First-principles data

optB88-vdW//r2SCAN+rVV10 predicts that MoO2Cl2 adsorbed on a full inhibitor layer of butanoic acid (bound by nPrCOOH + OH* → C4H7O2* + H2O; 3.4 per nm²) on amorphous SiO₂ with 4.1×10¹⁴ OH/cm² (1.45 nm² cell) (remark: not checked against measurements; one patch of a glass that a learned potential made; the slab has a lower form) has a non-dissociative adsorption energy (negative if bound) of -0.90 eV.
HSE06 hybrid DFT gives a Sn-vacancy complex in diamond cubic elemental silicon (Fd3̄m) (in its lowest form at each charge) a relaxation volume for q = -1, E_F at the VBM of -11.6 Å3, an Ω_rel for q = -1 with E_F at the conduction-band minimum of -8.7 Å3, a minimum dE_f/dε over defect orientations for biaxial tensile strain in the (001) plane, q = -1, E_F at the VBM of 76 meV/%, a maximum dE_f/dε over defect orientations for biaxial tensile strain in the (001) plane, q = -1, E_F at the VBM of 116 meV/%, a strain derivative of the defect formation energy for uniaxial stress along [110] (tensile strain positive), charge state -1, E_F at the VBM, minimum over defect orientations of -45 meV/% and a strain coefficient of the formation energy (tension positive) for uniaxial loading along [110] with free lateral relaxation, most positive over orientations, charge -1, Fermi level at E_V of 116 meV/%.
transition-state theory on optB88-vdW//r2SCAN+rVV10 predicts that the reaction [C8H19O3P]* + Mo(CO)6 → [C8H19O3P]Mo(CO)5* + CO at a full inhibitor layer of octylphosphonic acid (bound by OctPO3H2 → PC8H18O3* + ½ H2; 5.4 per nm²) on clean (110) surface of tungsten (1.48 nm² cell, gas at 10 Pa) (remark: not checked against measurements; from a constrained structure, not a true saddle; the final products' energy is unknown; with estimated vibrations) has a log10 of the net rate per site in s⁻¹ at 150 °C, ignoring competing reactions of -78.0, a log10 of the net rate per site in s⁻¹ at 250 °C, ignoring competing reactions of -63.6 and a log10 of the net rate per site in s⁻¹ at 350 °C, ignoring competing reactions of -53.8.
r2SCAN on r2SCAN+rVV10 geometries predicts that a surface Zn atom (bonded to 3 O, and to O of the adsorbate; 0.1 Å below the adsorbate-free surface's top heavy atom) beside the adsorbed product of the step MoO2Cl2 → MoO2Cl* + Cl* on bare wurtzite ZnO(10-10) (coverage 0.75 per nm²) (remark: the product may have lower forms) has an atoms-in-molecules (AIM) charge on Zn in the ground state of 1.29 e and a net Bader charge of the core-ionized zinc atom, core-hole charge included of 1.89 e.